{"compound": "AlNbO4", "space_group": "Cmmm, orthorhombic", "system": "-1% biaxial strain in the (100) plane", "method": "DD-r²SCANH", "computed band gap [eV]": 3.6}
{"compound": "BaAuZn2", "space_group": "R3m, rhombohedral", "method": "r2SCAN meta-GGA", "bulk resistivity at room temperature [micro-ohm cm]": 33}